Computed values

Mg4Au2Sn [#166], Pb-for-Sn substitution, 1 in 4; PBEsol+D3(BJ); N(E) within ~0.4 eV of E_F: 0.335 states/eV per atom
NbVAl2 [#123], neutral vanadium vacancy defect, 32-atom cell; HSE06; N(E) within ~0.4 eV of E_F: 0.451 states/eV per atom
Pd19PtAl8 [#5]; HSE06; N(E) within ~0.4 eV of E_F: 0.260 states/eV per atom
Zr2Ta3Si4 [#14]; OFR2; N(E) within ~0.4 eV of E_F: 0.349 states/eV per atom
Pu2SbP [#123]; HSE06; N(E) within ~0.4 eV of E_F: 0.562 states/eV per atom; spin polarisation near the Fermi level: 91.75 %; maximum spin magnetic moment on a single atom: 4.814 μB
Mg4Au5Al [P4/mmm]; r2SCAN (remark: doubtful); N(E) within ~0.4 eV of E_F: 0.235 states/eV per atom
Sc3Rh2Ag [#123]; r2SCAN; N(E) within ~0.4 eV of E_F: 0.575 states/eV per atom
Y6GaTe5 [#12], neutral Y vacancy defect (site 1 of 2), 36-atom cell; PBEsol; N(E) within ~0.4 eV of E_F: 0.384 states/eV per atom
Ba2IrPtGe [#129]; SOGGA; N(E) within ~0.4 eV of E_F: 0.419 states/eV per atom
Nb2RuAl3 [#194]; optB88-vdW; N(E) within ~0.4 eV of E_F: 0.675 states/eV per atom
Y6Ge2Se3S [P-1], neutral Y vacancy (next to 2 Ge, 1 S and 3 Se), 36-atom cell; PBEsol; N(E) within ~0.4 eV of E_F: 0.284 states/eV per atom
Pt4Cu2Al9 [P-1]; HSE06; N(E) within ~0.4 eV of E_F: 0.184 states/eV per atom
ScZn2Ga [#123], neutral Ga vacancy defect, 32-atom cell; r2SCAN; N(E) within ~0.4 eV of E_F: 0.515 states/eV per atom
Hf2Ti2VN5 [#166], neutral Hf on the Ti site, 40-atom cell; r2SCAN-L; N(E) within ~0.4 eV of E_F: 0.429 states/eV per atom
RhPtCu2 [#123], neutral Cu vacancy defect, 32-atom cell; PBEsol; N(E) within ~0.4 eV of E_F: 1.391 states/eV per atom
Mg3Ir2ZnSi2 [#156], neutral Ir vacancy defect (site 2 of 2), 32-atom cell; HSE06 (remark: doubtful); N(E) within ~0.4 eV of E_F: 0.144 states/eV per atom